Calculated properties

According to PET-OMat-S (machine-learned potential), Ga4AlN3P2 (C2, #5) (remark: without LO-TO splitting) has a highest-frequency Γ mode without LO–TO splitting of 613 cm^-1. According to DFT (PBEsol), TiPd7 (I4/mmm, #139) (remark: without LO-TO splitting) has a highest-frequency Γ mode without LO–TO splitting of 230 cm^-1. At the MACE-MPA-0 (machine-learned potential) level, Sn2GeSi2 (C2/m) (remark: without LO-TO splitting) shows a highest-frequency Γ mode without LO–TO splitting of 374 cm^-1. At the PET-MAD-S 1.6 (machine-learned potential) level, MgLaY (I4mm) (remark: without LO-TO splitting) shows a highest-frequency Γ mode without LO–TO splitting of 203 cm^-1. At the PET-OMAD-S (machine-learned potential) level, MgCd3S3Se (Cm, #8) (remark: without LO-TO splitting) shows a highest-frequency Γ mode without LO–TO splitting of 322 cm^-1. At the DFT (PBEsol) level, WCu4Al3 (P4/mmm, #123) (remark: without LO-TO splitting) shows a highest-frequency Γ mode without LO–TO splitting of 296 cm^-1. At the SevenNet-0 (machine-learned potential) level, Ge2SnTe4 (C2/m, #12) (remark: without LO-TO splitting) shows a highest-frequency Γ mode without LO–TO splitting of 152 cm^-1. At the MACE-MPA-0 (machine-learned potential) level, Mg2CdZnSe4 (I-42m, #121) (remark: without LO-TO splitting) shows a highest-frequency Γ mode without LO–TO splitting of 261 cm^-1. At the rVV10 level, CdSbO2F (P21/m, #11) (remark: without LO-TO splitting) shows a highest-frequency Γ mode without LO–TO splitting of 616 cm^-1. At the DFT (PBEsol) level, Ru3RhAl4 (P4/mmm, #123) (remark: without LO-TO splitting) shows a highest-frequency Γ mode without LO–TO splitting of 371 cm^-1. According to DFT (PBEsol), Cs3Rb3Bi2 (P3m1) (remark: without LO-TO splitting) has a highest-frequency Γ mode without LO–TO splitting of 80 cm^-1. At the EAM (force field) level, Zr4Co (Ibam, #72) (remark: without LO-TO splitting) shows a highest-frequency Γ mode without LO–TO splitting of 251 cm^-1. According to DFT (PBEsol), CrCu8 (I4/mmm, #139) (remark: without LO-TO splitting) has a highest-frequency Γ mode without LO–TO splitting of 257 cm^-1. According to PET-OMat-S (machine-learned potential), Au6GeBi2 (P-3m1, #164) (remark: doubtful: it relaxed to a cell whose proportions differ from the given one's by over 8%; without LO-TO splitting) has a highest-frequency Γ mode without LO–TO splitting of 174 cm^-1. At the MACE-MPA-0 (machine-learned potential) level, InGeI3 (Cmcm, #63) (remark: without LO-TO splitting) shows a highest-frequency Γ mode without LO–TO splitting of 142 cm^-1. According to PET-MAD-S 1.6 (machine-learned potential), Sc6Te2Se (C2/m, #12) (remark: without LO-TO splitting) has a highest-frequency Γ mode without LO–TO splitting of 286 cm^-1.